DFT results

hybrid DFT (HSE06) run on Ti3V2C5, (010)-oriented film, roughly 8 Å in thickness, outermost Ti sites occupied by Zr finished: work function = 3.4 eV
DFT (r2SCAN) run on RhPtNi2(110) surface (P4mm), d_slab = 3.8 Å (remark: doubtful) finished: work function = 5.1 eV
DFT (PBEsol) run on Co5InAl4(110) surface (P4/mmm), d_slab = 8.0 Å finished: work function = 4.8 eV
DFT (r2SCAN) run on Fe3Ga2(10-11) surface (R-3m), d_slab = 10.1 Å finished: work function = 4.4 eV
DFT (r2SCAN) run on Cu3Ge (I4/mmm), (100) surface, 7.3 Å film finished: work function = 4.6 eV; vs experimental value: Cu3Ge (ε1, orthorhombic, Pmmn): work function = 4.47 eV (film, epitaxial on c-plane sapphire, average, calibrated against HOPG, KPFM)
hybrid DFT (HSE06) run on ScNi, (110)-oriented film, film thickness ~9 Å finished: work function = 3.5 eV
DFT (PBEsol) run on V3Rh7, (100)-oriented film, ~13 Å thick ({110} of the parent cubic lattice), outermost Rh replaced by Co (remark: doubtful) finished: work function = 4.1 eV
DFT (PBEsol) run on Au2Cu3(0001) surface (R-3m), d_slab = 14.3 Å finished: work function = 4.7 eV
HSE12 run on SrIrBN (P4/nmm), (100) surface, 5.6 Å film finished: work function = 3.7 eV
optPBE-vdW run on W3Mo3Al2(10-10) surface (R32), d_slab = 10.1 Å finished: work function = 4.5 eV
optB88-vdW run on Ba2CaReO6(100) surface (I4/m), d_slab = 5.9 Å finished: work function = 2.9 eV
DFT (PBEsol) run on MgZrSn, (001)-oriented film, ca. 8 Å thick, in the ordered crystal's own setting, outermost Sn sites occupied by Si finished: work function = 4.0 eV
hybrid DFT (HSE06) run on Pd8Zn2Sb(110) surface (C2/m), d_slab = 7.7 Å finished: work function = 4.5 eV
DFT (LDA) run on Ti4AlSnC2(11-20) surface (P-6m2), d_slab = 7.7 Å finished: work function = 3.4 eV
DFT (LDA) run on TiAl2(100) surface (Pmmn), d_slab = 4.6 Å finished: work function = 4.0 eV
DFT (r2SCAN) run on TiFe2Al5(100) surface (I4/mmm), d_slab = 9.8 Å finished: work function = 4.4 eV